Simulation summary

K2Li2ZrTe4 (C2, monoclinic), Y atom occupying a Zr lattice site (Y_Zr), 1 in every 4 substituted / PBEsol (remark: doubtful) / total magnetic moment per cell: 0.189 Bohr magnetons / maximum local spin moment: 0.020 Bohr magnetons
Cd3Sn3WO12 (R3), neutral Cd vacancy, 38-atom cell / PBEsol / total magnetic moment per cell: 2 Bohr magnetons / maximum local spin moment: 0.280 Bohr magnetons
Si5Ge7N16 (P1), neutral N vacancy (site 14 of 16), 28-atom cell / LDA (remark: doubtful) / total magnetic moment per cell: 0.498 Bohr magnetons / maximum local spin moment: 0.198 Bohr magnetons
InAsO4 (Cmcm, orthorhombic), Pb atom occupying an In lattice site (Pb_In), 1 in every 8 substituted / r²SCAN+rVV10 / total magnetic moment per cell: 0.936 Bohr magnetons / maximum local spin moment: 0.194 Bohr magnetons
perovskite ZnGeO3 (Pnma, orthorhombic), Pd atom occupying a Zn lattice site (Pd_Zn), 1 in every 8 substituted / PBEsol / total magnetic moment per cell: 2 Bohr magnetons / maximum local spin moment: 1.203 Bohr magnetons
LaFBrI (R3m, rhombohedral), Te atom occupying an I lattice site (Te_I), 1 in every 7 substituted / PBEsol+SOC / total magnetic moment per cell: 0.978 Bohr magnetons / maximum local spin moment: 0.343 Bohr magnetons / maximum absolute local orbital moment: 0.289 Bohr magnetons
hexagonal delafossite YCuO2, Si atom occupying a Cu lattice site (Si_Cu), dopant: Si, 12.5% / r²SCAN / total magnetic moment per cell: 1 Bohr magnetons / maximum local spin moment: 0.084 Bohr magnetons
2H-BaNiO3, Mn atom occupying a Ni lattice site (Mn_Ni), 1 in every 12 substituted / vdW-DF2 / total magnetic moment per cell: 2.999 Bohr magnetons / maximum local spin moment: 2.508 Bohr magnetons
Mn2CoAl (F-43m, cubic), Hg atom occupying an Al lattice site (Hg_Al), 1 in every 8 substituted / PBEsol (remark: doubtful) / total magnetic moment per cell: 15.1 Bohr magnetons / maximum local spin moment: 2.587 Bohr magnetons
BaAl2O4 (P6_322, hexagonal), Br atom occupying an O lattice site (Br_O) (5-fold site), dopant: Br, 4.17% / PBEsol / total magnetic moment per cell: 1 Bohr magnetons / maximum local spin moment: 0.028 Bohr magnetons
corundum-type In2O3 (R-3c, rhombohedral), P atom occupying an O lattice site (P_O), 1 in every 18 substituted / PBEsol+D3 / total magnetic moment per cell: 1.062 Bohr magnetons / maximum local spin moment: 0.681 Bohr magnetons
InWO4F (C2/m, monoclinic), P atom occupying an O lattice site (P_O) (site 1 of 3), 1 in every 16 substituted / r²SCAN+D3(BJ) / total magnetic moment per cell: 1 Bohr magnetons / maximum local spin moment: 0.460 Bohr magnetons
CsGaSe2 (C2/c, monoclinic), Bi atom occupying a Se lattice site (Bi_Se), 1 in every 16 substituted / SOGGA11 / total magnetic moment per cell: 1 Bohr magnetons / maximum local spin moment: 0.338 Bohr magnetons
RbLiCrO4 (P31c), H substituting for O (5-fold site), 1 in 24 / HSE06 / total magnetic moment per cell: 1 Bohr magnetons / maximum local spin moment: 0.929 Bohr magnetons
24R-SiC (R3m, rhombohedral), Cu atom occupying a Si lattice site (Cu_Si) (site 5 of 8), dopant: Cu, 12.5% / WC (remark: doubtful) / total magnetic moment per cell: 0.000 Bohr magnetons / maximum local spin moment: 0.000 Bohr magnetons
layered LiNbO2, B atom occupying an O lattice site (B_O), 1 in every 16 substituted / LAK / total magnetic moment per cell: 0.922 Bohr magnetons / maximum local spin moment: 0.297 Bohr magnetons